DFT results

interstitial O near the SiO₂/4H-SiC interfaces on both polar faces (2.0 Å into the amorphous SiO2 from interface 2, the C face, (000-1), of 4H-SiC against SiO2, bonded to 1 O + 1 Si at charge 0, bonded to 2 Si at charge -2) was studied in TASK (remark: one site in one model; its rebonding leaves an atom further out short of a bond; not converged with the cell's size; its depth differs with its charge; the same calculation in HSE06 missed its lab check), where its effective Hubbard correlation energy U of the defect at charge -1 equals 1.58 eV.
Within DD-PBE0, the N dopant at the O site of amorphous Ga-Zn-O with cation ratio Ga:Zn = 2:1 (O site, originally CN = 3 with r(O–Ga) = 1.80, 1.84 Å and r(O–Zn) = 2.13 Å) (remark: a learned potential made the glass; not checked against measurements, and a related check on crystals missed; a single hole may be bound too weakly; one site in one model; includes a lasting rearrangement of the glass) is found to have an effective electron correlation energy (U) of 0.14 eV.
Within HSE06, an O vacancy near the interface of amorphous ZrO2 on amorphous SiO2 (4.0 Å into the amorphous ZrO2 from interface 2, at a site bonded to 3 Zr) (remark: one site in one model; a nearby site is lower; a lower state of another sort isn't counted; a lower structure may be missing; this method missed its lab check) is found to have an effective Hubbard correlation energy U of the defect at charge +1 of 0.53 eV.
Within TASK, a germanium monovacancy near the interface of Al₂O₃ with the (001) face of germanium (Ge side of interface 1 (upper Ge(001) face adjoining Al₂O₃), depth 3.3 Å, site with 4 Ge neighbors) (remark: one site in one model; includes a wider rearrangement of the stack; the defect moves or rebonds away from this site; its rebonding leaves an atom further out short of a bond; not converged with the cell's size; a charge may be bound only by the small cell; the same calculation in HSE06 missed its lab check) is found to have an effective Hubbard correlation energy U of the defect at charge 0 of 0.82 eV and an effective Hubbard correlation energy U of the defect at charge -1 of -0.13 eV.
Within HISS, In on Hf's site near the interface of amorphous HfO2 on amorphous InGaZnO4 (1.5 Å into the amorphous HfO2 from interface 1, at a site bonded to 6 O) (remark: one site in one model; includes a wider rearrangement of the stack; involves a charge at which the stack's own anions bond to each other; not converged with the cell's size; the same calculation in HSE06 missed its lab check) is found to have an effective Hubbard correlation energy U of the defect at charge 0 of -1.45 eV.
Within HISS, aluminum vacancy (V_Al) in the vicinity of the Al₂O₃/Al₀.₂₅Ga₀.₇₅N(0001) interface (d = 6.0 Å from interface 1 into Al₀.₂₅Ga₀.₇₅N, (0001) Ga-face of Al₀.₂₅Ga₀.₇₅N abutting Al₂O₃, NN: 4 N) (remark: one site in one model; the defect moves or rebonds away from this site; the same calculation in HSE06 missed its lab check) is found to have an effective Hubbard correlation energy U of the defect at charge +3 of 0.84 eV.
Within HSE06, N replacing O near the interface of an amorphous Al₂O₃ layer on amorphous InGaZnO₄ (a-InGaZnO₄ side, 1.8 Å from interface 2, local coordination 2 In + 2 Zn) (remark: one site in one model; includes a wider rearrangement of the stack; not converged with the cell's size; this method missed its lab check) is found to have an effective Hubbard correlation energy U of the defect at charge +1 of 0.05 eV.
V_Si near the interface of Al₂O₃ on the 4H polytype of SiC, (0001) face (4.0 Å from the Al₂O₃/4H-SiC(0001̄) interface (C face, interface 2), on the SiC side, site bonded to 4 C) was studied in r2SCAN (remark: one site in one model; the defect moves or rebonds away from this site; includes a wider rearrangement of the stack; involves a charge that breaks a bond of the interface's own; the same calculation in HSE06 missed its lab check), where its effective Hubbard correlation energy U of the defect at charge +1 equals 0.30 eV.
Within HISS, a Si vacancy near the interface between SiO₂ and relaxed Si₀.₇₅Ge₀.₂₅(001) (1.2 Å into the Si0.75Ge0.25 from interface 1, at a site bonded to 1 Ge + 1 O + 2 Si) (remark: one site in one model; includes a wider rearrangement of the stack; the carrier is trapped on other atoms nearby; its rebonding leaves an atom further out short of a bond; not converged with the cell's size; the same calculation in HSE06 missed its lab check) is found to have an effective Hubbard correlation energy U of the defect at charge 0 of 0.84 eV.
Within r2SCAN, interstitial O near SiO₂ on Si-strained Si₀.₅Ge₀.₅(001) (2.4 Å from interface 1 in a-SiO₂, bonded to 2 Si for q = 0 and to 2 Si for q = -2) (remark: one site in one model; includes a wider rearrangement of the stack; the defect moves or rebonds away from this site; not converged with the cell's size; its depth differs with its charge; the same calculation in HSE06 missed its lab check) is found to have an effective Hubbard correlation energy U of the defect at charge -1 of -1.15 eV.
Within r2SCAN, O interstitial near the amorphous SiO₂/amorphous InGaZnO₄ interface (1.8 Å from interface 1 in a-SiO₂, bonded to 2 Si for q = +2 and to 2 Si for q = -2) (remark: one site in one model; includes a wider rearrangement of the stack; the defect moves or rebonds away from this site; not converged with the cell's size; the same calculation in HSE06 missed its lab check) is found to have an effective Hubbard correlation energy U of the defect at charge 0 of 1.12 eV.
interstitial O near the interface of SiO2 on the polar faces of Al0.25Ga0.75N (0.5 Å into the amorphous SiO2 from interface 2, the N face, (000-1), of Al0.25Ga0.75N against SiO2, bonded to 1 Ga + 1 Si at charge +2, bonded to 1 Ga + 1 Si at charge -2) was studied in TASK (remark: one site in one model; the defect moves or rebonds away from this site; its depth differs with its charge; the same calculation in HSE06 missed its lab check), where its effective Hubbard correlation energy U of the defect at charge 0 equals 2.11 eV.
an O vacancy near the interface of amorphous Al2O3 on β-Ga2O3(-201) (1.1 Å into the β-Ga2O3 from interface 1, at a site bonded to 3 Ga) was studied in r2SCAN (remark: one site in one model; not converged with the cell's size; the same calculation in HSE06 missed its lab check), where its effective Hubbard correlation energy U of the defect at charge +1 equals -0.59 eV.
O interstitial near the amorphous Hf₀.₅Zr₀.₅O₂/amorphous SiO₂ interface (1.2 Å from interface 1 in a-Hf₀.₅Zr₀.₅O₂, bonded to 3 Zr for q = +1 and to 3 Zr for q = -2) was studied in HSE06 (remark: one site in one model; includes a wider rearrangement of the stack; the defect moves or rebonds away from this site; not converged with the cell's size; this method missed its lab check), where its effective Hubbard correlation energy U of the defect at charge 0 equals 1.75 eV and its effective Hubbard correlation energy U of the defect at charge -1 equals -0.56 eV.
W_Si in the vicinity of the Si₄O₅N₂/Si(001) interface (a-Si₄O₅N₂ side, 1.4 Å from interface 2, local coordination 1 N + 3 O) was studied in r2SCAN (remark: one site in one model; includes a wider rearrangement of the stack; the same calculation in HSE06 missed its lab check), where its effective Hubbard correlation energy U of the defect at charge +1 equals 1.03 eV.
interstitial O near the SiO₂/GaN interfaces on both polar faces (0.2 Å into the GaN from interface 1, the Ga face, (0001), of GaN against SiO2, bonded to 4 Ga at charge +2, bonded to 3 Ga at charge -2) was studied in TASK (remark: one site in one model; includes a wider rearrangement of the stack; the defect moves or rebonds away from this site; not converged with the cell's size; its depth differs with its charge; the same calculation in HSE06 missed its lab check), where its effective Hubbard correlation energy U of the defect at charge 0 equals 0.39 eV.
As on Al's site near the interface of Al2O3 on cation-terminated In0.5Ga0.5As(001) (1.5 Å into the amorphous Al2O3 from interface 1, the upper cation-terminated (001) face of In0.5Ga0.5As against Al2O3, at a site bonded to 4 O) was studied in TASK (remark: one site in one model; includes a wider rearrangement of the stack; not converged with the cell's size; the same calculation in HSE06 missed its lab check), where its effective Hubbard correlation energy U of the defect at charge -1 equals 0.05 eV.
Within r2SCAN, interstitial H near the interface of SiO2 on Ge(001) (2.4 Å into the amorphous SiO2 from interface 2, bonded to 1 O at charge +1, bonded to 1 H at charge -1) (remark: one site in one model; the defect moves or rebonds away from this site; its depth differs with its charge; the same calculation in HSE06 missed its lab check) is found to have an effective Hubbard correlation energy U of the defect at charge 0 of -2.01 eV.
O_i near the interfaces of Hf₀.₅Zr₀.₅O₂ with a SiO₂ interlayer on Si(001) (defect 0.9 Å deep in amorphous SiO₂ from its interface (no. 1) with the top surface of (001)-oriented Si, bonding to 2 Si at net charge +1 and 2 Si at -2) was studied in TASK (remark: one site in one model; its rebonding leaves an atom further out short of a bond; the defect moves or rebonds away from this site; not converged with the cell's size; the same calculation in HSE06 missed its lab check), where its effective Hubbard correlation energy U of the defect at charge 0 equals 0.79 eV.
self-trapped holes (a peroxide at charge +2) in amorphous In-Ga oxide (In:Ga = 1:5) (on atoms within a few Å of a VBM O site, originally bonded to Ga at 1.77 Å and Ga at 1.78 Å) was studied in HISS (remark: a learned potential made the glass; not checked against measurements, and a related check on crystals missed; a single hole may be bound too weakly; one site in one model), where its effective electron correlation energy (U) equals -0.65 eV.
W replacing Hf near the interface of an amorphous HfO₂ layer on amorphous SiO₂ (0.3 Å deep in the a-HfO₂ layer measured from interface 2, bonded to 7 O) was studied in HISS (remark: one site in one model; includes a wider rearrangement of the stack; not converged with the cell's size; the same calculation in HSE06 missed its lab check), where its effective Hubbard correlation energy U of the defect at charge -1 equals 0.30 eV, its effective Hubbard correlation energy U of the defect at charge -2 equals 0.05 eV and its effective Hubbard correlation energy U of the defect at charge -3 equals 1.27 eV.
Within TASK, a near-interface O_i at the GaN(0001)/Al₂SiO₅ interface (1.3 Å into amorphous Al₂SiO₅ from interface 2 (N face, (0001̄), of GaN against Al₂SiO₅), bonded to 2 Al + 1 Si at charge +2 and to 3 Al at charge -2) (remark: one site in one model; the defect moves or rebonds away from this site; its depth differs with its charge; the same calculation in HSE06 missed its lab check) is found to have an effective Hubbard correlation energy U of the defect at charge 0 of 2.36 eV.
Within r2SCAN, a silicon monovacancy near the interface of SiO₂ with the (111) face of silicon (Si side of interface 2, 3.8 Å in, site bound to 4 Si) (remark: one site in one model; a nearby site is lower; a lower state of another sort isn't counted; includes a wider rearrangement of the stack; the defect moves or rebonds away from this site; the same calculation in HSE06 missed its lab check) is found to have an effective Hubbard correlation energy U of the defect at charge 0 of 1.09 eV and an effective Hubbard correlation energy U of the defect at charge -1 of 0.11 eV.
V_Ga near the interface of Si₃N₄ on polar Al₀.₂₅Ga₀.₇₅N surfaces (3.2 Å deep in Al₀.₂₅Ga₀.₇₅N, measured from interface 1 (metal-polar (0001) face of Al₀.₂₅Ga₀.₇₅N against Si₃N₄), 4 N neighbours) was studied in HISS (remark: one site in one model; a broken-symmetry spin state; the same calculation in HSE06 missed its lab check), where its effective Hubbard correlation energy U of the defect at charge 0 equals 0.59 eV.